Simulation summary

With B2GP-PLYP-D3(BJ)//ωB97X-D3(BJ), we obtain for dissociative electron capture by gaseous PF2Cl to give PF2⁻ and atomic chlorine (remark: not checked against measurements) a 0 K thermochemical threshold energy of 2.93 eV. With PBE0-D3(BJ)//ωB97X-D3(BJ), we obtain for the gas-phase dissociative electron attachment e⁻ + PMe2(OtBu) → PMe2⁻ + OtBu (remark: not checked against measurements) a 0 K thermochemical threshold energy of 2.99 eV. With PBE0-D3(BJ)//ωB97X-D3(BJ), we obtain for the gas-phase ion-pair formation e⁻ + ZnMe(SH) → Zn(SH)⁻ + CH3⁺ + e⁻ (remark: not checked against measurements) a 0 K thermochemical threshold energy of 11.35 eV. Calculations on the gas-phase dissociative ionization e⁻ + GaMe2(OSiMe3) → GaMe2⁺ + OSiMe3 + 2 e⁻ with PBE0-D3(BJ)//ωB97X-D3(BJ) (remark: not checked against measurements) yield a 0 K thermochemical threshold energy of 10.58 eV.